Calculated properties

hydroxylated monoclinic ZrO2(-111), with 4.5 bridging OH per nm², recoil ejection of Zr from the surface, kick along the outward normal to the Zr atom, which has 6 Zr-O bonds to the surface and lies 2.05 Å below the highest atom, 1.33 nm² cell at 0 K, one trajectory after a recoil of 23.0 eV, the departing fragment being the kicked atoms with any ligands that hung on them, less any that have broken away by r²SCAN molecular dynamics (remark: may be off, as the trajectory didn't conserve energy well) => spin moment integrated in the departing fragment's atomic spheres at 90.88 fs 0.00 μB, spin moment integrated in the departing fragment's atomic spheres at 131.77 fs 0.00 μB, spin moment integrated in the departing fragment's atomic spheres at 166.27 fs 0.00 μB, spin moment integrated in the departing fragment's atomic spheres at 192.8 fs 0.00 μB
(0001) surface of β-Si₃N₄ bearing 6.0 NH₂ and 6.0 NH per nm², recoil ejection of N from the surface, kick along the outward normal to the N atom, which has 3 N-Si bonds to the surface and lies 2.10 Å below the highest atom, 1.50 nm² cell at 0 K, one trajectory after a recoil of 13.11 eV, the departing fragment being the kicked atoms with any ligands that hung on them, less any that have broken away by r²SCAN molecular dynamics => spin moment integrated in the departing fragment's atomic spheres at 136.35 fs 1.25 μB, spin moment integrated in the departing fragment's atomic spheres at 167.79 fs 1.30 μB, spin moment integrated in the departing fragment's atomic spheres at 197.65 fs 1.29 μB
hydroxylated anatase TiO2(001), with 4.7 terminal OH per nm², recoil ejection of Ti(OH) from the surface, 16.73 eV recoil of Ti(OH) as a whole along the outward surface normal, 4 Ti-O bonds to the surface, Ti 2.25 Å below the highest atom, 1.28 nm² cell, 0 K, single trajectory, departing fragment = kicked atoms plus any ligands still attached, minus any atoms that broke away by r²SCAN molecular dynamics => spin moment integrated in the departing fragment's atomic spheres at 7.63 fs 0.00 μB, spin moment integrated in the departing fragment's atomic spheres at 15.18 fs 0.00 μB, spin moment integrated in the departing fragment's atomic spheres at 24.36 fs 0.00 μB, spin moment integrated in the departing fragment's atomic spheres at 34.78 fs 0.00 μB, spin moment integrated in the departing fragment's atomic spheres at 48.9 fs 0.00 μB, spin moment integrated in the departing fragment's atomic spheres at 67.44 fs 0.00 μB
hydroxylated monoclinic HfO2(001), with 7.6 bridging OH per nm², then modified (OH replaced by Cl: 1.9 per nm²), recoil ejection of HfCl from the surface, kick along the outward normal to the group HfCl as a whole, which has 5 Hf-O bonds to the surface and whose Hf lies 2.25 Å below the highest atom, 1.06 nm² cell at 0 K, one trajectory after a recoil of 20.37 eV, the departing fragment being the kicked atoms with any ligands that hung on them, less any that have broken away by r²SCAN molecular dynamics (remark: may be off, as the trajectory didn't conserve energy well) => spin moment integrated in the departing fragment's atomic spheres at 13.3 fs 0.00 μB, spin moment integrated in the departing fragment's atomic spheres at 25.3 fs 0.00 μB, spin moment integrated in the departing fragment's atomic spheres at 40.3 fs 0.00 μB, spin moment integrated in the departing fragment's atomic spheres at 56.8 fs 0.00 μB, spin moment integrated in the departing fragment's atomic spheres at 74.8 fs 0.00 μB, spin moment integrated in the departing fragment's atomic spheres at 95.8 fs 0.00 μB
clean Al(110) surface after addition of 8.9 Cl/nm², recoil ejection of AlCl2 from the surface, 3.123 eV recoil of AlCl₂ as a whole along the outward surface normal, 2 Al-Cl bonds to the surface, Al 1.66 Å below the highest atom, 0.90 nm² cell, 0 K, single trajectory, departing fragment = kicked atoms plus any ligands still attached, minus any atoms that broke away by r²SCAN molecular dynamics (remark: may be off, as the trajectory didn't conserve energy well) => spin moment integrated in the departing fragment's atomic spheres at 22.67 fs 0.00 μB, spin moment integrated in the departing fragment's atomic spheres at 45.73 fs 0.00 μB, spin moment integrated in the departing fragment's atomic spheres at 80.79 fs 0.00 μB, spin moment integrated in the departing fragment's atomic spheres at 131.44 fs 0.00 μB, spin moment integrated in the departing fragment's atomic spheres at 174.29 fs 0.00 μB, spin moment integrated in the departing fragment's atomic spheres at 213.25 fs 0.00 μB